Calculated properties

* PtSSe/WSi2N4 van der Waals heterostructure: r²SCAN+rVV10 with HSE06 band edges (remark: this method failed a lab check: barrier for holes) hole barrier from WSi2N4 into PtSSe 0.284 eV